DFT results

compound	symmetry	theory	remark	result	measured
CsY2Te3	P63/mmc	GGA-PBE	-	enthalpy of formation -1.38 eV per atom	-
WSe2, doped with 10^20.6 cm⁻³ Nb, grown at 1100 °C with anion share 0.65	-	r2SCAN	an upper limit	log10 of the number of compensating elementary charges per cm³ 12	-
Ba1 S3 Se1 Zr2	I4/mmm, no. 139	r2SCAN+rVV10	-	V/N 24.4 Å3/atom	-
defect chalcopyrite ZnAl₂Se₄	-	HSE	-	calculated bandgap 3.30 eV	band gap = 3.5 eV (single crystal, 298 K)